First-principles data

* Hf0.5Zr0.5O2:Ce (Pca2₁, Ce on 6.25% of cation sites), (111) epitaxial film, biaxial strain of -2%, alloy modelled by one Hf15Zr15Ce2O64 SQS, spatially uniform switching where the spacer layers turn polar and the polar layers turn into spacers: GGA-PBEsol (remark: not checked against measurements) polarization reversal barrier 32.3 meV per formula unit, relative energy of the reversed state (initial state = 0, dopants not redistributed) -1.0 meV per formula unit, spontaneous polarisation along c, taken as half the switched charge 54.1 μC/cm2
* polar orthorhombic (Pca21) HfO2 with Mg on 3.12% of the cation sites and compensating vacancies on 1.56% of the O sites, (111) film at +1% biaxial strain, one quasi-random Hf31MgO63 cell, lowest unconstrained path found for polarization reversal in 32 formula units: r²SCAN (remark: not checked against measurements) polarization reversal barrier 60.0 meV per formula unit
* Hf0.5Zr0.5O2:Sn (polar orthorhombic, Pca2_1) with Sn on 6.25% of cation sites and 1.56% of O sites vacant, the vacancies uncompensated, stress-free, single Hf15Zr15Sn2O63 special quasirandom structure, lowest-barrier path found without constraints for polarization reversal in 32 formula units: HSE06 on r²SCAN+rVV10 geometries (remark: not checked against measurements; may be too low; the saddle is unconfirmed; a path that begins at a vacancy wasn't tried) polarization reversal barrier 21.0 meV per formula unit
* hexagonal wurtzite GaN having Zn on 12.5% of its cation sites and compensating vacancies on 4.17% of its N sites, zero stress, single Ga42Zn6N46 SQS, homogeneous polarization switching via the nonpolar h-BN-like phase: r²SCAN (remark: not checked against measurements) polarization reversal barrier 418.2 meV per formula unit, relative energy of the reversed state (initial state = 0, dopants not redistributed) 17.9 meV per formula unit
* ZrO2:Ti (Pca2₁, Ti on 6.25% of cation sites), (111) film, +3% biaxial strain, Zr30Ti2O64 SQS cell, homogeneous polarization switching via Pbcm with O crossing the cation planes: LDA (remark: not checked against measurements; the polar phase is strongly distorted) polarization reversal barrier 161.1 meV per formula unit, relative energy of the reversed state (initial state = 0, dopants not redistributed) 6.5 meV per formula unit, spontaneous polarisation along c, taken as half the switched charge 76.6 μC/cm2
* polar orthorhombic Pca2_1 phase of ZrO2 with 12.5% of its cations replaced by Y clustered on neighbouring sites and 3.12% of its O sites vacant for charge compensation, mechanically free Zr28Y4O62 cell, single-domain switching by way of Pbcm, oxygen traversing the cation layers: r²SCAN+rVV10 (remark: not checked against measurements; the polar phase is strongly distorted) polarization reversal barrier 159.9 meV per formula unit, relative energy of the reversed state (initial state = 0, dopants not redistributed) 12.4 meV per formula unit, spontaneous polarisation along c, taken as half the switched charge 73.4 μC/cm2
* polar orthorhombic (Pca21) ZrO2 with Mg on 3.12% of the cation sites and compensating vacancies on 1.56% of the O sites, (111) film at +3% biaxial strain, one quasi-random Zr31MgO63 cell, uniform polarization reversal with the polar and spacer layers swapping roles: r²SCAN (remark: not checked against measurements; the polar phase is strongly distorted) polarization reversal barrier 13.2 meV per formula unit, relative energy of the reversed state (initial state = 0, dopants not redistributed) 9.4 meV per formula unit, spontaneous polarisation along c, taken as half the switched charge 34.8 μC/cm2
* ZrO2:Ce (Pca2₁, Ce on 12.5% of cation sites), zero stress, single Zr28Ce4O64 SQS, homogeneous polarization switching via Pbcm, O ions crossing the cation planes: r²SCAN (remark: not checked against measurements) polarization reversal barrier 141.9 meV per formula unit, relative energy of the reversed state (initial state = 0, dopants not redistributed) -0.2 meV per formula unit, spontaneous polarisation along c, taken as half the switched charge 72.1 μC/cm2
* wurtzite Al0.75Sc0.25N containing 16.7 at.% lanthanum relative to total cations, (0001) film, +2% biaxial strain, Al28Sc12La8N48 SQS cell, homogeneous polarization switching via the h-BN-like structure: LDA (remark: not checked against measurements) polarization reversal barrier 183.8 meV per formula unit, relative energy of the reversed state (initial state = 0, dopants not redistributed) -2.8 meV per formula unit, spontaneous polarisation along c, taken as half the switched charge 91.4 μC/cm2
* polar o-ZrO2 with 6.25% of the cations replaced by Al and 1.56% of the O sites left vacant as compensation, (111) film, equibiaxial strain +2%, one SQS realization (Zr30Al2O63), lowest unconstrained path found for polarization switching in 32 f.u.: r²SCAN (remark: not checked against measurements; the polar phase is strongly distorted) polarization reversal barrier 64.6 meV per formula unit
* polar o-HfO2 with 3.12% of the cations replaced by Sr and 1.56% of the O sites left vacant as compensation, (001) epitaxial film, biaxial strain of -1%, alloy modelled by one Hf31SrO63 SQS, spatially uniform switching where the spacer layers turn polar and the polar layers turn into spacers: LDA (remark: not checked against measurements) polarization reversal barrier 77.3 meV per formula unit, relative energy of the reversed state (initial state = 0, dopants not redistributed) 26.3 meV per formula unit, spontaneous polarisation along c, taken as half the switched charge 54.9 μC/cm2
* polar orthorhombic (Pca21) ZrO2 with Sr on 3.12% of the cation sites and compensating vacancies on 1.56% of the O sites, (111) film at -2% biaxial strain, one quasi-random Zr31SrO63 cell, uniform polarization reversal with oxygen crossing the cation planes, through Pbcm: r²SCAN+rVV10 (remark: not checked against measurements) polarization reversal barrier 114.0 meV per formula unit, relative energy of the reversed state (initial state = 0, dopants not redistributed) -1.5 meV per formula unit, spontaneous polarisation along c, taken as half the switched charge 62.3 μC/cm2, out-of-plane Ps 37.1 μC/cm2
* Hf0.5Zr0.5O2:Si (polar orthorhombic, Pca2_1) with Si on 3.12% of cation sites and 1.56% of O sites vacant, the vacancies uncompensated, σ = 0, Zr16Hf15SiO63 SQS (one configuration), homogeneous P reversal through P4_2/nmc: r²SCAN (remark: not checked against measurements) polarization reversal barrier 37.4 meV per formula unit, relative energy of the reversed state (initial state = 0, dopants not redistributed) 12.0 meV per formula unit, spontaneous polarisation along c, taken as half the switched charge 47.3 μC/cm2
* Mg-Ta co-doped wurtzite AlN with 16.7% Mg and 8.33% Ta on the cation sites, (0001) film, equibiaxial strain +3%, one SQS realization (Al36Mg8Ta4N48), lowest unconstrained path found for polarization switching in 48 f.u.: r²SCAN+rVV10 (remark: not checked against measurements) polarization reversal barrier 66.9 meV per formula unit
* Zn-Ti co-doped wurtzite GaN with 8.33% Zn and 8.33% Ti on the cation sites, zero stress, single Ga40Zn4Ti4N48 SQS, homogeneous polarization switching via the nonpolar h-BN-like phase: HSE06 on r²SCAN+rVV10 geometries (remark: not checked against measurements) polarization reversal barrier 377.2 meV per formula unit
* polar o-ZrO2 with 18.8% of the cations replaced by Sc and 4.69% of the O sites left vacant as compensation, σ = 0, Zr26Sc6O61 SQS (one configuration), homogeneous P reversal through P4_2/nmc: r²SCAN (remark: not checked against measurements; a more distorted form of the stress-free polar phase is lower) polarization reversal barrier 18.9 meV per formula unit, relative energy of the reversed state (initial state = 0, dopants not redistributed) 12.0 meV per formula unit, spontaneous polarisation along c, taken as half the switched charge 38.2 μC/cm2
* wurtzite AlN with Lu on 41.7% of the cation sites, stress-free, one quasi-random Al28Lu20N48 cell, lowest unconstrained path found for polarization reversal in 48 formula units: LDA (remark: not checked against measurements) polarization reversal barrier 51.2 meV per formula unit
* wurtzite GaN containing 8.33 at.% scandium relative to total cations, (0001) film, equibiaxial strain -1%, one SQS realization (Ga44Sc4N48), lowest unconstrained path found for polarization switching in 48 f.u.: LDA (remark: not checked against measurements) polarization reversal barrier 114.0 meV per formula unit
* polar orthorhombic (Pca21) Hf0.5Zr0.5O2 with Ni on 6.25% of the cation sites and compensating vacancies on 3.12% of the O sites, stress-free, one quasi-random Hf15Zr15Ni2O62 cell, uniform polarization reversal through the tetragonal structure: r²SCAN+rVV10 (remark: not checked against measurements; the tetragonal structure is distorted) polarization reversal barrier 47.3 meV per formula unit, relative energy of the reversed state (initial state = 0, dopants not redistributed) 10.9 meV per formula unit, spontaneous polarisation along c, taken as half the switched charge 45.2 μC/cm2
* wurtzite ZnO with uncompensated vacancies on 2.08% of the O sites, stress-free, Zn48O47 cell, uniform polarization reversal through the layered hexagonal structure: GGA-PBEsol (remark: not checked against measurements) polarization reversal barrier 122.7 meV per formula unit, relative energy of the reversed state (initial state = 0, dopants not redistributed) 0.0 meV per formula unit, spontaneous polarisation along c, taken as half the switched charge 86.3 μC/cm2
* Zn-Ta co-doped wurtzite GaN with 16.7% Zn and 8.33% Ta on the cation sites, stress-free, single Ga36Zn8Ta4N48 special quasirandom structure, lowest-barrier path found without constraints for polarization reversal in 48 formula units: LDA (remark: not checked against measurements) polarization reversal barrier 111.6 meV per formula unit
* wurtzite Al0.75Sc0.25N containing 4.17 at.% boron relative to total cations, stress-free, single Al34Sc12B2N48 special quasirandom structure, lowest-barrier path found without constraints for polarization reversal in 48 formula units: GGA-PBEsol (remark: not checked against measurements) polarization reversal barrier 62.5 meV per formula unit
* La,Y-codoped polar orthorhombic (Pca2_1) ZrO2 with La on 3.12% and Y on 3.12% of the cation sites and compensating vacancies on 1.56% of the O sites, stress-free, single Zr30LaYO63 special quasirandom structure, lowest-barrier path found without constraints for polarization reversal in 32 formula units: LDA (remark: not checked against measurements) polarization reversal barrier 27.0 meV per formula unit
* polar o-ZrO2 with 3.12% of the cations replaced by Ba and 1.56% of the O sites left vacant as compensation, (111) film, -3% biaxial strain, Zr31BaO63 SQS cell, homogeneous polarization switching via Pbcm with O crossing the cation planes: GGA-PBEsol (remark: not checked against measurements) polarization reversal barrier 99.1 meV per formula unit, relative energy of the reversed state (initial state = 0, dopants not redistributed) -8.6 meV per formula unit, spontaneous polarisation along c, taken as half the switched charge 60.3 μC/cm2